Computed values

formula & symmetry & method & result \\
\hline
TiMn2 & P63/mmc & r2SCAN meta-GGA & average Bader volume of Ti 11.5 Å3; average Bader volume of Mn 15.5 Å3 \\
TlIn5S6 & P21/m & r2SCAN+rVV10 & average Bader volume of Tl 28.7 Å3; average Bader volume of In 20.6 Å3; average Bader volume of S 28.2 Å3 \\
SmRh2Si2 & I4/mmm & r2SCAN meta-GGA & average Bader volume of Sm 17.3 Å3; average Bader volume of Rh 18.7 Å3; average Bader volume of Si 14.3 Å3 \\
Hf$_3$NPd$_2$ & Cmmm, No. 65 & r2SCAN meta-GGA & average Bader volume of Hf 14.3 Å3; average Bader volume of Pd 20.7 Å3; average Bader volume of N 11.9 Å3 \\
AgO$_4$Se & C2/c, No. 15 & r2SCAN meta-GGA & average Bader volume of Ag 18.4 Å3; average Bader volume of Se 8.2 Å3; average Bader volume of O 16.4 Å3 \\
Ge$_2$Mg$_2$Pt$_3$ & R3m, No. 160 & r2SCAN meta-GGA & average Bader volume of Mg 5.4 Å3; average Bader volume of Pt 23.7 Å3; average Bader volume of Ge 17.2 Å3 \\
Ag$_3$Ba$_2$In$_4$Zn & P$\bar{4}$m2, No. 115 & r2SCAN meta-GGA & average Bader volume of Ba 28.5 Å3; average Bader volume of Ag 26.5 Å3; average Bader volume of Zn 21.7 Å3; average Bader volume of In 27.1 Å3 \\
AuLa$_2$Rh$_2$Si$_3$ & Amm2, No. 38 & r2SCAN meta-GGA & average Bader volume of La 20.8 Å3; average Bader volume of Rh 19.3 Å3; average Bader volume of Au 26.2 Å3; average Bader volume of Si 16.5 Å3 \\
CaGa$_2$PdPt & I$\bar{4}$m2, No. 119 & r2SCAN meta-GGA & average Bader volume of Ca 13.9 Å3; average Bader volume of Pd 20.4 Å3; average Bader volume of Pt 24.3 Å3; average Bader volume of Ga 17.2 Å3 \\
AsN$_4$Ti$_6$ & Cmcm, No. 63 & r2SCAN meta-GGA & average Bader volume of Ti 9.1 Å3; average Bader volume of As 22.1 Å3; average Bader volume of N 11.7 Å3 \\
In$_3$Zr & I4/mmm, No. 139 & r2SCAN meta-GGA & average Bader volume of Zr 17.7 Å3; average Bader volume of In 23.8 Å3 \\
At$_6$GdK$_3$ & C2, No. 5 & r2SCAN+rVV10 & average Bader volume of K 23.0 Å3; average Bader volume of Gd 19.4 Å3; average Bader volume of At 63.8 Å3 \\
CsMnBr3 & P63/mmc & r2SCAN+U+rVV10 & average Bader volume of Cs 38.2 Å3; average Bader volume of Mn 11.9 Å3; average Bader volume of Br 36.5 Å3 \\
Au$_4$InSb$_2$Sn & I4/mmm, No. 139 & r2SCAN meta-GGA & average Bader volume of Au 24.9 Å3; average Bader volume of In 19.1 Å3; average Bader volume of Sn 20.6 Å3; average Bader volume of Sb 22.5 Å3 \\
HgGaSeCl & P3m1 & r2SCAN+rVV10 & average Bader volume of Hg 37.2 Å3; average Bader volume of Ga 13.2 Å3; average Bader volume of Se 29.9 Å3; average Bader volume of Cl 30.5 Å3 \\
Ag$_2$As$_3$Se$_6$ & C2/m, No. 12 & r2SCAN meta-GGA & average Bader volume of Ag 18.8 Å3; average Bader volume of As 17.2 Å3; average Bader volume of Se 26.3 Å3 \\
Ti6CrSn2 & P-62m & r2SCAN meta-GGA & average Bader volume of Ti 13.5 Å3; average Bader volume of Cr 22.0 Å3; average Bader volume of Sn 29.4 Å3 \\
Pd3Ge2 & Cmcm & r2SCAN meta-GGA & average Bader volume of Pd 16.8 Å3; average Bader volume of Ge 14.3 Å3 \\
C$_{11}$H$_9$Cl$_2$N$_3$O & P$\bar{1}$, No. 2 & r2SCAN+rVV10 & average Bader volume of C 9.1 Å3; average Bader volume of H 6.6 Å3; average Bader volume of O 18.8 Å3; average Bader volume of N 13.4 Å3; average Bader volume of Cl 30.1 Å3 \\
MnTe$_3$V & P2$_1$/m, No. 11 & r2SCAN+rVV10 & average Bader volume of Mn 12.9 Å3; average Bader volume of V 12.1 Å3; average Bader volume of Te 33.8 Å3 \\
Ag2ZnAl3 & P63/mmc & r2SCAN meta-GGA & average Bader volume of Ag 20.0 Å3; average Bader volume of Zn 18.2 Å3; average Bader volume of Al 12.8 Å3 \\
Cr$_2$PdSe$_4$ & Fd$\bar{3}$m, No. 227 & r2SCAN meta-GGA & average Bader volume of Pd 21.7 Å3; average Bader volume of Cr 10.7 Å3; average Bader volume of Se 25.5 Å3 \\
CsTe$_8$Y$_5$ & C2/m, No. 12 & r2SCAN+rVV10 & average Bader volume of Cs 43.4 Å3; average Bader volume of Y 16.4 Å3; average Bader volume of Te 48.4 Å3 \\
CrHP$_2$O$_7$·7H$_2$O & P$\bar{1}$, No. 2 & r2SCAN+U+rVV10 & average Bader volume of Cr 7.6 Å3; average Bader volume of H 1.6 Å3; average Bader volume of P 2.8 Å3; average Bader volume of O 16.8 Å3 \\
MnC4H4O4·4H2O & P-1 & r2SCAN+U+rVV10 & average Bader volume of Mn 10.0 Å3; average Bader volume of H 3.0 Å3; average Bader volume of C 6.6 Å3; average Bader volume of O 16.4 Å3 \\
Sc2AlN & P63/mmc & r2SCAN meta-GGA & average Bader volume of Sc 10.8 Å3; average Bader volume of Al 28.4 Å3; average Bader volume of N 14.4 Å3 \\
CFeLa & C2/m, No. 12 & r2SCAN meta-GGA & average Bader volume of La 24.1 Å3; average Bader volume of Fe 15.8 Å3; average Bader volume of C 12.8 Å3 \\
CoLaN$_3$ & P$\bar{1}$, No. 2 & r2SCAN meta-GGA & average Bader volume of La 19.6 Å3; average Bader volume of Co 11.8 Å3; average Bader volume of N 12.2 Å3 \\
CrNp$_3$Rb$_3$Se$_8$ & R$\bar{3}$m, No. 166 & r2SCAN+rVV10 & average Bader volume of Rb 28.7 Å3; average Bader volume of Cr 12.0 Å3; average Bader volume of Np 21.4 Å3; average Bader volume of Se 36.5 Å3 \\
CuLaSe$_2$ & P2$_1$/c, No. 14 & r2SCAN+rVV10 & average Bader volume of La 21.9 Å3; average Bader volume of Cu 14.3 Å3; average Bader volume of Se 28.8 Å3 \\
BeSb$_2$Ti$_6$ & P$\bar{6}$2m, No. 189 & r2SCAN meta-GGA & average Bader volume of Ti 13.4 Å3; average Bader volume of Be 16.2 Å3; average Bader volume of Sb 29.6 Å3 \\
AgCu$_3$Ga$_4$La$_2$ & P$\bar{4}$m2, No. 115 & r2SCAN meta-GGA & average Bader volume of La 22.2 Å3; average Bader volume of Cu 17.1 Å3; average Bader volume of Ag 20.9 Å3; average Bader volume of Ga 18.3 Å3 \\